tetragonal Ge1 Mg2 [P4/nmm, #129], cadmium-on-magnesium substitution (12-fold site), 1 in 16; r2SCAN+SOC; substitution energy 0.45 eV
cubic Ag1 Co4 Hf1 [F-43m, #216], lead-on-silver substitution, 1 in 4; vdW-DF-cx (remark: doubtful: it includes the strain energy of another functional's geometry); substitution energy 0.51 eV
monoclinic ordered Cd0.5Hg0.5S0.5Se0.5 [Pm, #6], zinc-on-cadmium substitution (site 1 of 2), 1 in 8; SevenNet-0 (machine-learned potential); substitution energy -0.20 eV
L12 PdCu3 [Pm-3m, #221], niobium-on-copper substitution, 1 in 24; MACE-MPA-0 (machine-learned potential); substitution energy 0.24 eV
rhombohedral Al2 As5 Ga4 P1 [R3, #146], germanium-on-phosphorus substitution, 1 in 4; r2SCAN; substitution energy 1.62 eV
monoclinic N1 O1 Ta1 [C2/m, #12], iridium-on-tantalum substitution (next to 3 N and 3 O), 1 in 12; PBEsol (remark: doubtful: it relaxed to a cell whose proportions differ from the given one's by over 8%); substitution energy 7.57 eV
α-As2Te3, silver-on-arsenic substitution (6-fold site), 1 in 12; r2SCAN+D3(BJ); substitution energy 0.69 eV
monoclinic ordered Ga2.5Al0.5NAs2 [Cm, #8], carbon-on-nitrogen substitution (site 1 of 2), 1 in 6; N12 (remark: doubtful: it includes the strain energy of another functional's geometry); substitution energy 1.49 eV